Computed values

MACE-MPA-0 (machine-learned potential) gives La$_{3}$Bi$_{2}$Te in No. 164 a bulk modulus B$_{0}$ of 48 GPa.
BEEF-vdW predicts that the W$_\text{Mo}$ defect in MoMn$_{2}$Ga in No. 123 (dopant: W, 12.5%) has a density of states within about 0.4 eV of the Fermi energy of 0.947 states/eV per atom, a spin polarization near the Fermi level of -31.25 % and a largest local magnetic moment (spin contribution) of 0.864 Bohr magnetons.
LDA gives the V$_\text{Au}^{0}$ defect (next to 2 Mg, 6 Y and 1 Zn) in Mg$_{2}$Y$_{3}$Au$_{3}$Zn in No. 8 (cell size N$_{atoms}$ = 27) a density of states within about 0.4 eV of the Fermi energy of 0.737 states/eV per atom.
r2SCAN gives the (11-20) facet of Rb$_{2}$NaRhCl$_{6}$ in No. 164 (d$_{slab}$ = 10.4 Å) a surface formation energy of 0.19 J m⁻².
HSE06 predicts that Ti$_{4}$FeNi in No. 123 has a density of states within about 0.2 eV of the Fermi energy of 0.578 states/eV per atom.
PBEsol+D3 gives the (11-20) facet of KBaSb in No. 194 (d$_{slab}$ = 8.9 Å) an ionisation energy of 2.80 eV.
PET-OMat-S (machine-learned potential) predicts that the Ni$_\text{Pt}$ defect (6-fold site) in La$_{3}$Pt$_{4}$Ga$_{4}$ in No. 12 (substituted fraction x = 1/12) has a substitution energy E$_{sub}$ of 1.19 eV.
r2SCAN gives Nb$_{4}$Sn$_{3}$ in No. 139 a formation energy of -0.15 eV per atom.